- Ga2RuO6 in Pbcn, no. 60: r2SCAN energy of formation -1.50 eV/atom
- ZnO in Cmmm, no. 65: HSE06 calculated least direct gap 2.32 eV; vs expt.: ZnO (P63mc): band gap = 3.4 eV (298 K)
- TiWO4 in P-1, no. 2, without spin polarization: r2SCAN volume 10.6 Å³/atom
- CrVSiO4F in C2/c, no. 15: r2SCAN energy of formation -2.67 eV/atom